Simulation summary

Calculations on Si-site C complexed with Si-site Ti in beta-silicon nitride (charge state 0, Cs symmetry) with PBEsol at r2SCAN's lattice yield an average distance between the defect C atom and 2 neighboring N atoms of 1.490 Å.